crystal	space group	case	theory	remark	energy of formation [eV]
ordered Hf₀.₂₅Zr₀.₇₅O₂	Pmm2	neutral V_O (site 5 of 6), 24 atoms per supercell, pure elements as reference	DFT (PBEsol)	-	6.2
ordered Rb₀.₅K₀.₅H	R-3m	neutral Hᵢ, 28 atoms per supercell, pure elements as reference	PBE+D3	doubtful: it includes the strain energy of another functional's geometry	1.3
Al₂YLaO₆	R32	neutral Al_La, 40 atoms per supercell, pure elements as reference	SevenNet-0 (machine-learned potential)	-	4.6
Si₃CGe₂	P3m1	neutral V_Ge (site 1 of 4), 36 atoms per supercell, pure elements as reference	DFT (PBE)	doubtful	1.2